Computed values

DFT (r2SCAN) predicts that the MnP-type NiSi (2 3̄ 5)/(1̄ 0 1̄) asymmetric 104° grain boundary doped with interstitial oxygen (site ranked 111 of 156 from the most stable by a learned potential, 0.79 solute atoms per nm²) (remark: not checked against measurements; may depend on the cell's size) has a segregation energy relative to the most stable site in bulk NiSi (negative if bound) of -0.24 eV.